{"formula": "CH2C(O)O(ads) on Ir(111)", "xc": "RPBE//rev-vdW-DF2", "remark": "the same calculation in rev-vdW-DF2 missed its lab check", "E_form (ref. CH4(g), H2O(g), H2(g)) [eV]": 3.68}
{"formula": "CH3C(CH)NH2 adsorbed on Al/Ni-terminated NiAl(110)", "xc": "RPBE//rev-vdW-DF2", "remark": "the same calculation in rev-vdW-DF2 missed its lab check", "E_form (ref. CH4(g), NH3(g), H2(g)) [eV]": 4.21}
{"formula": "CH3C(CH)OH(ads) on Cu(111)", "xc": "r2SCAN+rVV10//rev-vdW-DF2", "remark": "the same calculation in rev-vdW-DF2 missed its lab check", "E_form (ref. CH4(g), H2O(g), H2(g)) [eV]": 3.57}
{"formula": "PF2 adsorbate on PtSi(011) with Si termination, indexed with axes b < a < c", "xc": "RPBE//rev-vdW-DF2", "remark": "the same calculation in rev-vdW-DF2 missed its lab check", "E_form (ref. HF(g), PH3(g), H2(g)) [eV]": -0.75}
{"formula": "interstitial hydrogen near the interface of a pseudomorphic Si0.5Ge0.5 layer on Si(001)", "case": "4.2 Å into the Si0.5Ge0.5 from interface 1, bonded to 2 Si at charge +1, bonded to 1 Si at charge -1, Fermi level at the VBM of Si0.5Ge0.5, against H2 molecules", "xc": "HISS", "remark": "one site in one model; not checked against measurements", "defect formation energy in charge state +1 [eV]": 1.18, "defect formation energy in charge state 0 [eV]": 1.86, "defect formation energy in charge state -1 [eV]": 2.16}
{"formula": "SiF2I adsorbed on Si-terminated NbSi2(10-12)", "xc": "rev-vdW-DF2", "remark": "this method missed its lab check; some starts fell apart, so it may be short-lived", "formation energy relative to HF(g), SiH4(g), HI(g) and H2(g) [eV]": -4.23}
{"formula": "SiICH3 adsorbed on Si-terminated TiSi(210) (axes b < c < a)", "xc": "r2SCAN+rVV10//rev-vdW-DF2", "remark": "the same calculation in rev-vdW-DF2 missed its lab check; some starts fell apart, so it may be short-lived", "formation energy relative to CH4(g), SiH4(g), HI(g) and H2(g) [eV]": -1.52}
{"formula": "CH3O(ads) on Ru(0001)", "xc": "rev-vdW-DF2", "remark": "this method missed its lab check", "E_form (ref. CH4(g), H2O(g), H2(g)) [eV]": 0.34}
{"formula": "MoO(OH)F2 adsorbed on Mo(110)", "xc": "r2SCAN+rVV10//rev-vdW-DF2", "remark": "the same calculation in rev-vdW-DF2 missed its lab check", "formation energy taking Mo(s), HF(g), H2O(g) and H2(g) as the reference states [eV]": -4.53}
{"formula": "an interstitial N2 molecule in amorphous In-Zn oxide (In:Zn = 1:3)", "case": "at a site beside a void where it rests at charge 0 as an N2 molecule, with N bonded to no metal, and N bonded to no metal, Fermi level at the conduction band minimum, against N2 gas", "xc": "DFT-HSE06", "remark": "a learned potential made the glass; not checked against measurements; without dispersion; one site in one model", "formation energy in charge state 0 [eV]": 1.72}
{"formula": "Al(CH3CH(CH2)CH3)2 on the Al/Co-terminated CoAl(110) surface", "xc": "RPBE//rev-vdW-DF2", "remark": "the same calculation in rev-vdW-DF2 missed its lab check", "formation energy, ΔE_form, using solid Al, CH4 gas and H2 gas as references [eV]": 5.93}
{"formula": "SiClN(CH3)2 on the Mo/Si-terminated (110) surface of tetragonal MoSi2", "xc": "optB88-vdW//rev-vdW-DF2", "remark": "the same calculation in rev-vdW-DF2 missed its lab check", "formation energy referenced to gas-phase CH4, NH3, SiH4, HCl and H2 [eV]": -0.89}
{"formula": "WC", "sg": "P-6m2", "case": "neutral W-site vacancy (V_W), chemical potentials bounded by the elemental phases or spontaneous vacancy formation, competing compounds not considered", "xc": "optB86b-vdW on r2SCAN geometries", "remark": "not checked against measurements", "formation energy in the W-rich limit [eV]": 6.54, "formation energy in the C-rich limit [eV]": 6.05}
{"formula": "interstitial H near the interface of SiO2 on the polar faces of 4H-SiC", "case": "1.1 Å into the amorphous SiO2 from interface 2, the C face, (000-1), of 4H-SiC against SiO2, bonded to 1 O at charge +1, bonded to 1 O at charge -1, Fermi level at the VBM of 4H-SiC, against H2 molecules", "xc": "DFT-r2SCAN", "remark": "one site in one model; its depth differs with its charge; not checked against measurements", "defect formation energy in charge state +1 [eV]": -0.70}
{"formula": "Ti(CH3) adsorbed on N/Ti-terminated TiN(100)", "xc": "RPBE//rev-vdW-DF2", "remark": "the same calculation in rev-vdW-DF2 missed its lab check", "formation energy, ΔE_form, using solid Ti, CH4 gas and H2 gas as references [eV]": 2.43}
{"formula": "Mo(HF)(NH)F5 bound to the (001) face of β-Mo2N terminated by both molybdenum and nitrogen", "xc": "r2SCAN+rVV10//rev-vdW-DF2", "remark": "the same calculation in rev-vdW-DF2 missed its lab check; a bond is so stretched that an adsorbate may be little more than its pieces; may include the slab's own magnetism; some starts fell apart, so it may be short-lived", "formation energy taking Mo(s), HF(g), NH3(g) and H2(g) as the reference states [eV]": -6.35}
{"formula": "O vacancy near the amorphous HfO2/amorphous InGaZnO4 interface", "case": "a-InGaZnO4, 4.0 Å from interface 1, 3-Ga-bonded site, EF at a-InGaZnO4 VBM, chemical potential from the O2 molecule", "xc": "DFT-HSE06", "remark": "one site in one model; includes a wider rearrangement of the stack; not converged with the cell's size; a lower structure may be missing; not checked against measurements", "defect formation energy in charge state +2 [eV]": -1.86}
{"formula": "N on O's site in amorphous Ga-Zn oxide (Ga:Zn = 1:5)", "case": "at an O site originally bonded to Ga at 1.82 Å, Zn at 1.96 Å, Zn at 2.02 Å, Zn at 2.38 Å, Fermi level at the conduction band minimum, against ½N2 and ½O2", "xc": "DD-PBE0", "remark": "a learned potential made the glass; not checked against measurements, and a related check on crystals missed; a single hole may be bound too weakly; one site in one model", "formation energy in charge state 0 [eV]": 4.44}
{"formula": "SiHF adsorbed on the silicon-terminated (021) face of the C49 polymorph of TiSi2 (a axis shortest, b axis longest)", "xc": "rev-vdW-DF2", "remark": "this method missed its lab check", "E_form (ref. HF(g), SiH4(g), H2(g)) [eV]": -1.72}
{"formula": "C2H5* on Al/Ir-terminated IrAl(110)", "xc": "rev-vdW-DF2", "remark": "this method missed its lab check", "formation energy with CH4(g) and H2(g) as reference states [eV]": 1.03}
{"formula": "nitrogen substituting for oxygen in amorphous InGaZnO4", "case": "mean over 11 sites with 1 In + 1 Ga + 1 Zn around the defect's anion, Fermi level at the conduction band minimum, against ½N2 and ½O2", "xc": "DFT-HSE06", "remark": "a learned potential made the glass; not checked against measurements, and a related check on crystals missed; a single hole may be bound too weakly", "formation energy in charge state 0 [eV]": 4.67}
{"formula": "CH3NHCCH2(ads) on Rh(111)", "xc": "RPBE//rev-vdW-DF2", "remark": "the same calculation in rev-vdW-DF2 missed its lab check", "E_form (ref. CH4(g), NH3(g), H2(g)) [eV]": 3.82}
{"formula": "single O2 molecule in an interstitial position in amorphous In2O3", "case": "averaged over sites adjacent to voids, EF at the CBM, relative to O2 gas", "xc": "HISS", "remark": "a learned potential made the glass; not checked against measurements, and a related check on crystals missed; without dispersion", "formation energy in charge state 0 [eV]": 1.09, "formation energy in charge state -1 [eV]": 0.23, "formation energy in charge state -2 [eV]": -0.29}
{"formula": "chain-C6 adsorbed on Si-terminated CoSi2(111)", "case": "chain-C6: a chain of bare carbon atoms", "xc": "RPBE//rev-vdW-DF2", "remark": "the same calculation in rev-vdW-DF2 missed its lab check; the surface itself rearranges", "formation energy with CH4(g) and H2(g) as reference states [eV]": 13.33}
{"formula": "interstitial molecular N2 in amorphous In-Ga-Zn-O with In:Ga:Zn of 10:1:1", "case": "at a site beside a void where it rests at charge 0 as an N2 molecule, with N bonded to In at 2.64 Å, and N bonded to In at 2.47 Å, Fermi level at the conduction band minimum, against N2 gas", "xc": "DD-PBE0", "remark": "a learned potential made the glass; not checked against measurements; without dispersion; one site in one model; includes a lasting rearrangement of the glass", "formation energy in charge state 0 [eV]": 1.73}
{"formula": "CHCHCHCHCHC adsorbed on CsCl-type RuSi(110) with Ru/Si termination", "xc": "optB88-vdW//rev-vdW-DF2", "remark": "the same calculation in rev-vdW-DF2 missed its lab check", "formation energy with CH4(g) and H2(g) as reference states [eV]": 7.24}
{"formula": "Cl_O in amorphous In-Ga oxide (In:Ga = 1:1)", "case": "oxygen position formerly bound to gallium (1.83 Å) and indium (2.09, 2.10 Å), electron chemical potential at the CBM, atomic references ½Cl2 and ½O2", "xc": "DFT-HSE06", "remark": "a learned potential made the glass; not checked against measurements; one site in one model", "formation energy in charge state +1 [eV]": 2.19}
{"formula": "interstitial molecular N2 in amorphous In-Ga-Zn-O with In:Ga:Zn of 4:2:3", "case": "at a site beside a void where it rests at charge 0 as an N2 molecule, with N bonded to Zn at 2.23 Å, and N bonded to Zn at 2.36 Å, Fermi level at the conduction band minimum, against N2 gas", "xc": "DD-PBE0", "remark": "a learned potential made the glass; not checked against measurements; without dispersion; one site in one model", "formation energy in charge state 0 [eV]": 1.77}
{"formula": "an O vacancy holding one H in amorphous In-Ga-Zn oxide (In:Ga:Zn = 1:2:1)", "case": "mean over sites, Fermi level at the conduction band minimum, against ½O2 and ½H2", "xc": "DFT-HSE06", "remark": "a learned potential made the glass; not checked against measurements; some of its traps are shallow in r2SCAN, and may ionise in a larger cell", "formation energy in charge state -1 [eV]": 4.36}
{"formula": "Rh(CH3NC(CH2)NCH3)(CO)2 adsorbed on Si-terminated MnP-type RhSi(011) (axes b < a < c)", "xc": "rev-vdW-DF2", "remark": "this method missed its lab check", "formation energy referenced to solid Rh and gas-phase CH4, NH3, H2O and H2 [eV]": 5.98}
{"formula": "F_O in amorphous In-Zn oxide (In:Zn = 1:1)", "case": "at an O site originally bonded to Zn at 1.96 Å, In at 2.09 Å, In at 2.14 Å, Zn at 2.22 Å, Fermi level at the conduction band minimum, against ½F2 and ½O2", "xc": "DD-PBE0", "remark": "a learned potential made the glass; not checked against measurements; one site in one model", "formation energy in charge state +1 [eV]": -1.30}
{"formula": "V_O containing one H in amorphous In_2Ga_3Zn_1O_x", "case": "mean of 6 sites with 1 In + 2 Ga neighbors, EF = E_CBM, relative to ½O2 and ½H2", "xc": "DFT-HSE06", "remark": "a learned potential made the glass; not checked against measurements; some of its traps are shallow in r2SCAN, and may ionise in a larger cell", "formation energy in charge state -1 [eV]": 4.44}